Formula  Symmetry  Functional  Result
orthorhombic CuNiO2  Pmmm  SevenNet-0 (machine-learned potential)  maximum zone-centre vibrational frequency of the computational cell 466.0 cm-1
monoclinic BeCu2SnSe2S2  C2  DFT-HSE06  maximum zone-centre vibrational frequency of the computational cell 506.2 cm-1; mixing energy relative to BeCu2SnSe4 and BeCu2SnS4 in the I-4 structure 8.014 meV per atom
monoclinic ordered Ga0.625Al0.375Sb0.875As0.125  Pm  DFT-HSE06  maximum zone-centre vibrational frequency of the computational cell 339.1 cm-1; mixing energy relative to Ga5Al3Sb8 and Ga5Al3As8 in the Amm2 structure 17.85 meV per atom
monoclinic TlInPbBr2I2  Cm  DFT-HSE06  maximum zone-centre vibrational frequency of the computational cell 113.4 cm-1; mixing energy relative to In2PbBr2I2 and Tl2PbBr2I2 in the C2/m structure -0.314 meV per atom